SrMgPd4Sn2 (R-3m, #166) | PBEsol (remark: without LO-TO splitting) | highest Γ-point phonon frequency: 338 cm⁻¹
La3Cu2Zn (P4/mmm, #123) | PBEsol (remark: without LO-TO splitting) | highest Γ-point phonon frequency: 127 cm⁻¹
SrAgGe3 (I4mm) | PET-OMat-S (machine-learned potential) (remark: without LO-TO splitting) | highest Γ-point phonon frequency: 207 cm⁻¹
TiNi4Cu3 (I4/mmm) | PET-OMat-S (machine-learned potential) (remark: without LO-TO splitting) | highest Γ-point phonon frequency: 276 cm⁻¹
Mg2Cd3S4Te (R3m) | PET-OMat-S (machine-learned potential) (remark: without LO-TO splitting) | highest Γ-point phonon frequency: 358 cm⁻¹
NbCoTe2 (P3m1, #156) | rVV10 (remark: without LO-TO splitting) | highest Γ-point phonon frequency: 282 cm⁻¹
Ti2CoAl (R3m, #160) | MACE-MPA-0 (machine-learned potential) (remark: doubtful: it relaxed to a cell whose proportions differ from the given one's by over 8%; without LO-TO splitting) | highest Γ-point phonon frequency: 263 cm⁻¹
MgGaAs (C2) | PBEsol (remark: without LO-TO splitting) | highest Γ-point phonon frequency: 294 cm⁻¹